First-principles data

| Crystal | Space group | Theory | Enthalpy of formation [eV atom⁻¹] |
|---|---|---|---|
| CeCoIn₅ | P4/mmm | AM05 | -0.28 |